DFT results

formula  space group  system  functional  remark  result
self-supporting (011)-cut sheet of orthorhombic HfO2 (polar space group Pmn2_1, No. 31) made up of 5 layers of cations  -  indexed on a 3.4 × 5.1 × 3.8 Å cell, in-plane lattice relaxed, with areas as cut, bare, faces named by its polarization as cut  r²SCAN+rVV10  not checked against measurements; the film left that phase as it relaxed, and what it became depends on the search  layer-resolved ECoN, cation layer 1 from the positive (P+) polar surface 5.9; layer-resolved ECoN, cation layer 2 from the positive (P+) polar surface 6.8; layer-resolved ECoN, cation layer 3 from the positive (P+) polar surface 6.8; layer-resolved ECoN, cation layer 4 from the positive (P+) polar surface 6.8; layer-resolved ECoN, cation layer 5 from the positive (P+) polar surface 5.9
gaseous SbS2  -  name: antimony disulfide  r²SCAN-D4//ωB97X-D3(BJ)  not checked against measurements  vertical ionisation energy (VIE) 9.11 eV; adiabatic ionisation potential (AIP) for forming the rearranged cation 7.68 eV; EA (vertical) 3.00 eV; electron affinity E(optimized neutral) − E(optimized anion) 3.27 eV; anion vertical electron detachment energy (VEDE) 3.31 eV
substitutional fluorine impurity (F_O) in amorphous In-Ga-Zn-O of composition In:Ga:Zn = 1:4:1  -  site: O, original coordination: 3 Ga (1.90, 1.90, 1.92 Å), Fermi level: CBM, reference states: ½F2 and ½O2  HSE06  a learned potential made the glass; not checked against measurements; one site in one model; may include the glass's own relaxation  defect formation energy, q = +1 0.07 eV
gas-phase dissociative electron attachment e⁻ + ScCl2(NHMe) → ScCl2 + NHMe⁻  -  -  CCSD(T)//ωB97X-D3(BJ)  not checked against measurements  Eth (thermochemical, 0 K) 4.05 eV
protolysis reaction AlCl3(g) + (CH3)2NNH2(g) → Al(CH3N(CH3)NH)Cl2(g) + HCl(g)  -  -  PBE0-D3(BJ)//ωB97X-D3(BJ)  -  ΔHr(T = 298 K) 31.5 kJ mol⁻¹
aqueous-phase scission of the silicon–nitrogen bond in Si(NH2)3-NHCH3 (a molecular model for SiCN) by H3PO4  -  3 added explicit waters, c(etchant) = 1 mol/L, along the associative path  PBE0-D3(BJ)/SMD//B3LYP-D4  this method missed its lab check; probably overstates the barrier, as another protonated group would leave first; ωB97M-V's Si-N barriers are far below those from measured etch rates  Gibbs free energy of activation ΔG‡ at 25 °C for the greatest climb from the reactants or any previously reached minimum 49.8 kJ mol⁻¹; log10 k (Eyring, per bond, k in s⁻¹, 25 °C, 1 M etchant) 4.1
PbZrO3  Pbam  H on O's site, on the 4g site with 2 Zr + 1 Pb neighbours at a mean 2.21 Å  HSE06  this method missed its lab check  most positive thermodynamically stable charge state 1 e; lowest charge state that is stable -1 e
B2H6 adsorbed on bare Ge(100), with buckled dimers (p(2×2))  -  coverage 0.78 per nm², reacted: 1 of its B on 1 Ge, 1 of its H on 1 Ge, rearranged, and in the adsorbate 1 B-H bond opened  ωB97M-V//r²SCAN+rVV10  the same calculation in r2SCAN+rVV10 missed its lab check; other products may be lower  reactive adsorption energy E_ads vs. gas-phase adsorbate (more negative = stronger binding) -0.74 eV
the aqueous equilibrium [Zr(OH)2(H2O)6]²⁺ + H4SiO4 ⇌ [Zr(H3SiO4)(OH)(H2O)6]²⁺ + H2O  -  ligand, in any protonation state: silicate  ωB97M-V/SMD//B3LYP-D4 with no outer waters  not checked against measurements, and ωB97M-V/SMD's mean absolute error on binding constants is 8.1 log units  log_10 K (25 °C) 2.1; ΔrG° at 25 °C -11.9 kJ mol⁻¹
the reaction CHCC* → CCC* + H* on Si-terminated ZrSi2(021) (axes c < a < b)  -  -  optB88-vdW//rev-vdW-DF2  not checked against measurements  ΔE of reaction with adsorbates at infinite separation 0.40 eV
Pca21-phase Hf0.5Zr0.5O2 doped with 6.25% Y and 3.12% Ti (cation-site basis) and containing 1.56% compensating O vacancies (O-site basis)  -  fully relaxed, one Zr15Hf14Y2TiO63 SQS, lowest unconstrained polarization switching pathway found for 32 f.u.  r²SCAN+rVV10  not checked against measurements  barrier height for polarization switching 26.6 meV per formula unit
amorphous Ta2O5 network  -  reaction Ta-O + H2 → Ta-H + H-O of one molecule with one Ta-O bond, attack on the Ta of an TaO5 unit at one 1.92 Å bond chosen for a low saddle point, leaving O shared by 2 Ta with a bridging angle of 132°  transition-state theory on r²SCAN+rVV10  not checked against measurements; a learned potential made the glass; may be several orders of magnitude too high; the search is unsure in glasses with a metal; reducing the cations instead may be far more favourable; the attacked bond doesn't fully break; no tunnelling or back reaction  log10 rate coefficient (s⁻¹, molecule already at the bond, 25 °C) -1.9; log₁₀ k_eff (effective rate per bond in s⁻¹, equilibrium with 1 bar gas, 25 °C) -12.0
reaction Ru(C2H5)Cp(CO)2(g) + 19/2 O2(g) → Ru(s) + 7 CO2(g) + 2 CO(g) + 5 H2O(g)  -  -  CCSD(T) with measured sublimation enthalpies  -  enthalpy of reaction at 298 K -41.42 eV
underdense amorphous InGaZnO4 of density 4.75 g/cm³  -  In atom (bonded to 5 O; 3.44 Å from the defect) at interstitial H (charge -1; as H on metal; nearest metals Ga at 1.6 Å, Ga at 2.0 Å, Ga at 2.8 Å, Zn at 3.3 Å and In at 3.4 Å)  r²SCAN  such values missed their lab check, which had only other elements; a learned potential made the glass; usually not the lowest form at this charge  C_Q (e²qQ/h) of ¹¹⁵In 263 MHz; EFG asymmetry parameter η 0.43
low-cristobalite SiO2(101) (single-silanol coverage: 4.9 nm⁻²)  -  gain peak (mostly the bend of OH bonded to Si) in the infrared difference spectrum (after less before, reacting groups only, field normal to the surface, 20 cm-1 line width) of the step O-H* + HfCp(NMe2)3 → O-Hf(C5H5)(NMe2)2* + HNMe2, 1.6 nm² supercell  r²SCAN+rVV10  such values missed their lab check in r2SCAN+rVV10; the product may have lower forms  harmonic normal-mode frequency 1185 cm-1
Mo(110) (clean surface)  -  reaction MoCl5 → MoCl4* + Cl* at a full inhibitor layer of 1,3-dimethylimidazol-2-ylidene (bound by IMe → C5H7N2* + ½ H2; 2.6 per nm²), less one molecule per cell,, surface cell area 1.54 nm², p = 10 Pa  transition-state theory on r²SCAN+rVV10  not checked against measurements; the product can fall back, so it assumes a further step that takes 1 s; with estimated vibrations  common logarithm of the net per-site reaction rate in s⁻¹ at 250 °C, competition from other reactions ignored 1.3; common logarithm of the net per-site reaction rate in s⁻¹ at 400 °C, competition from other reactions ignored 1.0; common logarithm of the net per-site reaction rate in s⁻¹ at 550 °C, competition from other reactions ignored 0.8
gaseous MoCl(PMe3)⁺  -  quintet, cation of: chloro(trimethylphosphine)molybdenum  ωB97X-D3(BJ)  -  Hirshfeld partial charge on molybdenum 0.63 e; Hirshfeld partial charge on chlorine -0.17 e; Hirshfeld charge on the trimethylphosphine ligand 0.54 e; spin population (Hirshfeld) of the molybdenum atom 3.69; spin population (Hirshfeld) of the chlorine atom 0.18; Hirshfeld spin density on the trimethylphosphine ligand 0.13
W(110) (clean surface)  -  reaction HfCl4 → HfCl3* + Cl* at a full inhibitor layer of acetic acid (bound by AcOH → C2H3O2* + ½ H2; 7.4 per nm²), less one molecule per cell,, surface cell area 1.48 nm², p = 10 Pa  transition-state theory on rev-vdW-DF2//r²SCAN+rVV10  not checked against measurements; the inhibitors move aside, over an unknown barrier; with estimated vibrations  log10 of the first-order rate constant for reaction of the adsorbed species, in s⁻¹, at 250 °C -10.8
bare wurtzite ZnO(10-10)  -  reaction MoO2Cl2 → MoO2Cl* + Cl* (dissociative adsorption), 1.34 nm² cell  r²SCAN+rVV10  -  Bader charge of reacting Zn (TS) 1.28 e; Bader charge of reacting O (TS) -1.27 e; Bader charge of reacting Mo (TS) 2.55 e; Bader charge of reacting Cl (TS) -0.58 e
β-Si3N4(0001) (NH2: 6.0 nm⁻², NH: 6.0 nm⁻²)  -  band of the antisymmetric deformation of CH3 bonded to C (2 modes per cell) at the reacting site after the step N-H* + Si(nPr)Cl3 → N-Si(nPr)Cl2* + HCl, 1.5 nm² supercell  r²SCAN+rVV10  such values missed their lab check in r2SCAN+rVV10; the product may have lower forms  lower end of the band's harmonic frequency range 1479 cm-1; harmonic frequency ω of the band's highest-frequency mode 1487 cm-1
clean MgO(100) slab  -  surface Mg atom (bonded to 5 O, and to F of the adsorbate; 2.2 Å below the adsorbate-free surface's top heavy atom) beside reacted CF2 (split into CO (with O from the slab, on Mg) and 2 × F (on Mg)), surface coverage 0.71 nm⁻²  r²SCAN+rVV10  other products may be lower  smallest bonded Mg–O distance 2.06 Å; longest Mg–O bond 2.11 Å; substrate–adsorbate bond distance d(Mg–F) 2.06 Å
the gas-phase dissociation HNEt2 → NHEt + C2H5  -  parent molecule: diethylamine  B2GP-PLYP-D3(BJ)//ωB97X-D3(BJ)  not checked against measurements  energy required to break the bond at T = 0 K 3.36 eV
Si nitride Si-N bond cleavage by NH2O⁻ (Si(NHSiH3)3-NH2 cluster, aqueous phase)  -  3 added explicit waters, c(etchant) = 1 mol/L, along the associative path  LC-ωPBE-D3(BJ)/SMD//B3LYP-D4  this method missed its lab check  Gibbs free energy change for forming the third intermediate (adduct) from the isolated reactants at 25 °C 40.5 kJ mol⁻¹; Gibbs free energy of the fourth transition state (Si-N bond cleavage) relative to the separated reactants at 25 °C 44.9 kJ mol⁻¹; relative free energy of the product complex (PC) at 25 °C, with the sum of the isolated reactants set to zero -25.2 kJ mol⁻¹
AlPd  P2_13, cubic  vacancy-mediated Pd self-diffusion jump, migration path of 3 Å, initial-to-final site vector (0.2, -0.3, 0.5) in crystal coordinates  RPBE  not checked against measurements  migration energy Em 1.74 eV